First-principles data

compound  system  theory  result
layered hexagonal (held flat) ZnS with Ca on 16.7% of the cation sites  stress-free, one quasi-random Zn40Ca8S48 cell  r2SCAN+rVV10  mean Bader charge on Zn atoms 1.00 e; mean Bader charge on Ca atoms 1.50 e; mean Bader charge on S atoms -1.08 e
cubic rocksalt (B1) Zn₀.₆₇Mg₀.₃₃O doped with silicon on 4.17% of the cation sites, charge-balanced by vacancies on 4.17% of the cation sites  stress-free, one quasi-random Zn28Mg16Si2O48 cell  r2SCAN+rVV10  mean Bader charge on Zn atoms 1.33 e; mean Bader charge on Mg atoms 1.75 e; mean Bader charge on Si atoms 3.29 e; mean Bader charge on O atoms -1.49 e
Ca-doped layered hexagonal ZnS (4.17% of cation sites, layers held flat)  stress-free, one quasi-random Zn46Ca2S48 cell  r2SCAN+rVV10  mean Bader charge on Zn atoms 1.00 e; mean Bader charge on Ca atoms 1.48 e; mean Bader charge on S atoms -1.02 e
Be-doped layered hexagonal Zn₀.₆₇Mg₀.₃₃O (4.17% of cation sites, layers held flat)  stress-free, one quasi-random Zn30Mg16Be2O48 cell  r2SCAN+rVV10  mean Bader charge on Zn atoms 1.30 e; mean Bader charge on Mg atoms 1.74 e; mean Bader charge on Be atoms 1.77 e; mean Bader charge on O atoms -1.47 e